HSE gives tetragonal Cs$_4$TlCl$_5$(110) in I4, #79 (22.7 Å thick film) a mean distance to the nearest neighbour of 3.307 Å, a distance between the film's outermost nuclei of 21.42 Å and a shortest distance between two atoms of 3.006 Å. MACE-MPA-0 (machine-learned potential) gives rhombohedral ZrNb$_3$C$_3$ in R3m, #160 (remark: doubtful: the cell is unstable against strain in DFT) a bulk modulus of 231 GPa.